Calculated properties

HSE06 hybrid DFT run on ordered Si0.5Ge0.5 in P-3m1, #164 finished: calculated E_gap = 0.68 eV [observed: Si0.5Ge0.5 (alloy, amorphous): optical gap 1.45 eV (film, hydrogenated a-Si,Ge:H, about 50 at.% Ge, glow discharge, Tauc plot)]
PET-OMat-S (machine-learned potential) run on Sc2Fe3Ga in P63/mmc finished: compression modulus = 94 GPa
B3LYP run on CdHgPBr in Pmm2, #25, at 8 GPa finished: calculated E_gap = 2.50 eV
HSE06 hybrid DFT run on tiemannite (mercury(II) selenide) finished: calculated E_gap = 0.00 eV [observed: band gap 0.0 eV (zero-gap material)]